First-principles data

PBEsol run on CaBe₂As₂ (P-3m1), under uniaxial strain of +2% in the [0001] direction finished: lowest zone-center optical phonon frequency (negative if imaginary) = 82.08 cm-1
PBEsol run on fluorite-type CoSi2 (Fm-3m), +0.5% uniaxial strain along [111] finished: lowest zone-center optical phonon frequency (negative if imaginary) = 338.0 cm-1
PET-OMat-S (machine-learned potential) run on YGa₂N₃ (C2/c) finished: lowest zone-center optical phonon frequency (negative if imaginary) = -196.9 cm-1
GFN1-xTB (tight binding) run on Ga₅P₂As₂Sb (I-4m2) finished: lowest zone-center optical phonon frequency (negative if imaginary) = 35.59 cm-1
PBEsol run on InGaSb₂ (P3m1) finished: lowest zone-center optical phonon frequency (negative if imaginary) = 30.63 cm-1
r2SCAN+rVV10 run on BP (P6₃/mmc) finished: lowest zone-center optical phonon frequency (negative if imaginary) = 49.15 cm-1
SevenNet-l3i5 (machine-learned potential) run on HfNbSi2O8 (P2) finished: lowest zone-center optical phonon frequency (negative if imaginary) = 87.47 cm-1
CHGNet 0.3.0 (machine-learned potential) run on La2CoHfO6 (Fm-3m) (remark: not the ground state) finished: lowest zone-center optical phonon frequency (negative if imaginary) = -293.8 cm-1
PBE run on AlLuO₃ (P3m1) finished: lowest zone-center optical phonon frequency (negative if imaginary) = 116.5 cm-1, average high-frequency dielectric constant = 3.732, long-wavelength refractive index n∞ averaged over polarisation directions = 1.932, ne − no = -0.099 [experimental value: AlLuO3 (Pnma): refractive index = 1.94 (single crystal, at 365 nm, Ce-activated)]
PBEsol run on LaIrSi₃ (I4mm), -0.75% (110) biaxial strain finished: lowest zone-center optical phonon frequency (negative if imaginary) = 115.0 cm-1
MACE-MPA-0 (machine-learned potential) run on Ta₃SnSe₆ (P6₃/mcm) finished: lowest zone-center optical phonon frequency (negative if imaginary) = 23.93 cm-1
EAM (force field) run on CoPd (P-6m2), under uniaxial strain of -0.75% in the [0001] direction finished: lowest zone-center optical phonon frequency (negative if imaginary) = 120.7 cm-1
PET-OMat-S (machine-learned potential) run on BaMn₂SnO₆ (P4/mmm) finished: lowest zone-center optical phonon frequency (negative if imaginary) = -162.8 cm-1
PBE run on full-Heusler Co₂MnGa finished: lowest zone-center optical phonon frequency (negative if imaginary) = 221.4 cm-1
MACE-MPA-0+D3(BJ) (machine-learned potential) run on beta-InSe (P6₃/mmc), +1.6% (0001) biaxial strain finished: lowest zone-center optical phonon frequency (negative if imaginary) = 17.01 cm-1
PBE+D3(BJ) run on Al₂NP (P-6m2) finished: lowest zone-center optical phonon frequency (negative if imaginary) = -308.2 cm-1
EAM (force field) run on Pd₂Au (Immm) finished: lowest zone-center optical phonon frequency (negative if imaginary) = 89.30 cm-1
PBE+D3(BJ) run on O1-NiO₂ (P-3m1), (0001) biaxial strain, ε∥ = +1%, ε⊥ = 0 finished: lowest zone-center optical phonon frequency (negative if imaginary) = 473.3 cm-1
SevenNet-0+D3(BJ) (machine-learned potential) run on SnSiO₄ (P2) finished: lowest zone-center optical phonon frequency (negative if imaginary) = 37.85 cm-1
PET-OMat-S (machine-learned potential) run on Nb5C2N3 (R-3m) finished: lowest zone-center optical phonon frequency (negative if imaginary) = 79.30 cm-1
PBE run on CdZnO₂ (P3m1), +4.5% (0001) biaxial strain finished: lowest zone-center optical phonon frequency (negative if imaginary) = 76.53 cm-1
PBEsol run on InGaPSb (R3m), -0.75% (0001) biaxial strain finished: lowest zone-center optical phonon frequency (negative if imaginary) = 46.65 cm-1
SevenNet-l3i5 (machine-learned potential) run on La₂CrFeO₆ (P4/mmm) (remark: not the ground state) finished: lowest zone-center optical phonon frequency (negative if imaginary) = -63.57 cm-1
MACE-MPA-0 (machine-learned potential) run on WCrN (P4/nmm) finished: lowest zone-center optical phonon frequency (negative if imaginary) = 54.68 cm-1